Calculated properties

According to DFT (r2SCAN), the (100) facet of G-phase Ta₆Co₁₆Ge₇ has an E_surf of 2.36 J/m².
According to DFT (r2SCAN), the (10-11) facet of Ca₃Al₄Si₆ in P-3m1, no. 164 has an E_surf of 0.79 J/m².
At the DFT (r2SCAN) level, the (10-10) surface of Y5Si3 in P63/mcm shows an E_surf of 1.39 J/m².
At the r2SCAN+rVV10 level, the (201) facet of NaIn₂Ga in Pnma, no. 62 shows an E_surf of 0.61 J/m².
According to r2SCAN+rVV10, the (010) facet of BaCu in Cmcm, no. 63 has an E_surf of 0.31 J/m².
According to DFT (r2SCAN), the (150) surface of Ta7Mo5 in Cmmm has an E_surf of 3.04 J/m².
At the DFT (r2SCAN) level, the (211) surface of L12 Mg3In in Pm-3m shows an E_surf of 0.73 J/m².
At the DFT (r2SCAN) level, the (001) facet of Cu₂ZnSiTe₃S in Cm, no. 8 (remark: may be polar) shows an E_surf of 0.77 J/m².